- ordered Hf₀.₅Zr₀.₅Mo₂ [#216], V_Zr⁰ defect, 24-atom cell, from the pure elements: PBEsol defect formation energy 5.8 eV
- spinel ZnCr₂Se₄, V_Se⁰ defect, 28-atom cell, from the pure elements: LDA (remark: doubtful: it includes the strain energy of another functional's geometry) defect formation energy 3.1 eV
- ordered GeS₀.₅Se₀.₅ [#31], S_Se⁰ defect, 32-atom cell, from the pure elements: PBE (remark: doubtful: it includes the strain energy of another functional's geometry) defect formation energy -0.2 eV
- ordered Ga₁.₅Al₀.₅O₃ [#146], V_O⁰ defect (site 2 of 2), 40-atom cell, from the pure elements: PBE+D3(BJ) (remark: doubtful: it includes the strain energy of another functional's geometry) defect formation energy 4.7 eV
- Na₂Cu₄S₃ [#12], Cu_Na⁰ defect (13-fold site), 36-atom cell, from the pure elements: r2SCAN defect formation energy 2.4 eV
- ordered Si₀.₅Ge₀.₅ [#164], Ge_Si⁰ defect, 36-atom cell, Si-rich: SevenNet-0 (machine-learned potential) defect formation energy 0.0 eV
- ordered Cs₀.₅Rb₀.₅Cl₀.₅I₀.₅ [#99], V_Rb⁰ defect, 32-atom cell, from the pure elements: r2SCAN defect formation energy 4.7 eV
- Ga₂AlBN₄ [#6], Al_Ga⁰ defect (site 2 of 2), 32-atom cell, from the pure elements: LDA (remark: doubtful: it includes the strain energy of another functional's geometry) defect formation energy -1.9 eV
- SnSi3O8 [Cmmm], neutral O vacancy (next to 2 Si and 1 Sn), 24-atom cell, from the pure elements: rSCAN (remark: doubtful: it includes the strain energy of another functional's geometry) defect formation energy 5.2 eV
- ordered Hf₀.₇₅Zr₀.₂₅O₂ [#121], Zrᵢ⁰ defect, 24-atom cell, from the pure elements: PBEsol defect formation energy 3.2 eV
- SiO₂ [#198], V_O⁰ defect (site 1 of 2), 24-atom cell, Si-rich: r2SCAN+rVV10 (remark: doubtful: it includes the strain energy of another functional's geometry) defect formation energy 1.2 eV
- ordered GaTe₀.₂₅Se₀.₅S₀.₂₅ [#156], V_Se⁰ defect (site 1 of 2), 32-atom cell, from the pure elements: SevenNet-l3i5+D3(BJ) (machine-learned potential) defect formation energy 2.5 eV
- InAlAsSb [R3m], neutral Al-on-In antisite, 28-atom cell, from the pure elements: PBEsol defect formation energy -0.2 eV
- GaAl₂P₂As [#1], Ga_Al⁰ defect (site 2 of 4), 24-atom cell, from the pure elements: WC (remark: doubtful: it includes the strain energy of another functional's geometry) defect formation energy 0.4 eV
- RbLaAu₄O₈ [#82], V_O⁰ defect (site 2 of 2), 28-atom cell, from the pure elements: PBE+D3 (remark: doubtful: it includes the strain energy of another functional's geometry) defect formation energy 1.7 eV
- PtTe2 [P-3m1], neutral Te-on-Pt antisite, 27-atom cell, Te-rich: PBE (remark: doubtful) defect formation energy 0.8 eV
- BaS₃ [#113], V_Ba⁰ defect, 32-atom cell, S-rich: PBEsol defect formation energy 1.6 eV
- ordered YSc₁.₅Al₀.₅N₃ [#12], V_N⁰ defect (site 1 of 2), 36-atom cell, from the pure elements: r2SCAN (remark: doubtful: it includes the strain energy of another functional's geometry) defect formation energy 3.6 eV
- wurtzite AlN [P63mc], neutral Al vacancy, 36-atom cell, N-rich: SevenNet-0+D3(BJ) (machine-learned potential) defect formation energy 6.9 eV
- MoGe₂ [#62], V_Ge⁰ defect (8-fold site), 24-atom cell, Mo-rich: PBE defect formation energy 2.2 eV
- Ge₁₁Si [#1], Si_Ge⁰ defect (site 3 of 11), 36-atom cell, Si-rich: PBE (remark: doubtful: it includes the strain energy of another functional's geometry) defect formation energy 0.0 eV
- TiVGe₄ [#22], v_Ti⁰ defect, 36-atom cell, from the pure elements: AM05 (remark: doubtful: it includes the strain energy of another functional's geometry) defect formation energy 2.8 eV
- willemite-II Si₃N₄, V_Si⁰ defect, 28-atom cell, Si-rich: PBE (remark: doubtful: it includes the strain energy of another functional's geometry) defect formation energy 9.9 eV
- GeSb₂Se₄ [#160], Sb_Ge⁰ defect, 28-atom cell, from the pure elements: PBEsol (remark: doubtful: it includes the strain energy of another functional's geometry) defect formation energy 0.2 eV
- cristobalite-type BPO₄ [#82], V_P⁰ defect, 30-atom cell, from the pure elements: PBEsol (remark: doubtful) defect formation energy 16.4 eV
- ordered In₀.₇₅Ga₀.₂₅P₀.₂₅As₀.₇₅ [#25], As_In⁰ defect (site 1 of 3), 32-atom cell, from the pure elements: PBEsol defect formation energy 1.7 eV
- ordered W₀.₅Mo₀.₅S₀.₅Se₁.₅ [#156], V_W⁰ defect, under -2% of biaxial strain in the (0001) plane, 24-atom cell, from the pure elements: PBE+D3(BJ) defect formation energy 5.3 eV
- TaNbRu6 [P4/mmm], neutral Ru vacancy (next to 4 Nb and 8 Ru), 32-atom cell, from the pure elements: LDA defect formation energy 2.5 eV
- δ-MoN [P63mc], neutral H interstitial, 32-atom cell, N-rich: r2SCAN (remark: doubtful: it includes the strain energy of another functional's geometry) defect formation energy 2.3 eV
- Co4NiSi10 [P-1], neutral Ni-on-Co antisite (site 2 of 2), 30-atom cell, from the pure elements: LDA (remark: doubtful: it includes the strain energy of another functional's geometry) defect formation energy 0.1 eV
- BaHfO₂S [#99], V_Hf⁰ defect, 30-atom cell, from the pure elements: r2SCAN (remark: doubtful: it includes the strain energy of another functional's geometry) defect formation energy 15.5 eV
- Ga2AlAsSb2 [Imm2], neutral Ga vacancy (next to 2 As and 2 Sb), 30-atom cell, from the pure elements: PBEsol defect formation energy 2.3 eV